Calculations on Rb2HfI2Cl4 in I4/mmm with r2SCAN+rVV10 yield a nearest neighbours (Hf–Cl) of 2.44 Å, a nearest neighbours (Hf–I) of 2.86 Å and a nearest neighbours (Rb–I) of 3.74 Å.
With r²SCAN, we obtain for PdTa3S6 in P63/mcm a nearest neighbours (Ta–S) of 2.47 Å and a nearest neighbours (Pd–S) of 2.52 Å.
Calculations on Rb₂KC₂O₆ in #12 with r²SCAN yield a nearest neighbours (C–O) of 1.28 Å, a nearest neighbours (K–O) of 2.66 Å and a nearest neighbours (Rb–O) of 2.98 Å.
Calculations on PbLiCsS₂ in #12 with r2SCAN+rVV10 yield a nearest neighbours (Li–S) of 2.45 Å, a nearest neighbours (Pb–S) of 2.61 Å and a nearest neighbours (Cs–S) of 3.46 Å.
Calculations on Ti₁₃S₂₄ in #2 with r²SCAN yield a nearest neighbours (Ti–S) of 2.36 Å.
Calculations on ZnFr₄As₂ in #166 with r2SCAN+rVV10 yield a nearest neighbours (Zn–As) of 2.29 Å, a nearest neighbours (Fr–As) of 3.63 Å and a nearest neighbours (Fr–Zn) of 3.81 Å.
Calculations on Sr2Co2As2N in C2/m with r²SCAN yield a nearest neighbours (Co–N) of 1.78 Å, a nearest neighbours (Co–As) of 2.40 Å and a nearest neighbours (Sr–N) of 2.72 Å.
With r²SCAN, we obtain for MnFe4Ni15 in P4/mmm a nearest neighbours (Fe–Ni) of 2.46 Å, a nearest neighbours (Ni–Ni) of 2.48 Å and a nearest neighbours (Mn–Ni) of 2.49 Å.
Calculations on CdCeK₂S₄ in #10 with r2SCAN+rVV10 yield a nearest neighbours (Ce–S) of 2.72 Å, a nearest neighbours (Cd–S) of 2.74 Å and a nearest neighbours (K–S) of 3.10 Å.
Calculations on InAg₂GeSe₄ in #31 with r2SCAN+rVV10 yield a nearest neighbours (Ge–Se) of 2.43 Å, a nearest neighbours (In–Se) of 2.62 Å and a nearest neighbours (Ag–Se) of 2.63 Å.
Calculations on CsCdPdBr6 in C2 with r2SCAN+rVV10 yield a nearest neighbours (Pd–Br) of 2.48 Å, a nearest neighbours (Cd–Br) of 2.69 Å and a nearest neighbours (Cs–Br) of 3.53 Å.
Calculations on Bi₃Y₆SbAs₂ in #12 with r2SCAN+rVV10 yield a nearest neighbours (Y–As) of 2.93 Å, a nearest neighbours (Y–Sb) of 3.04 Å and a nearest neighbours (Y–Bi) of 3.07 Å.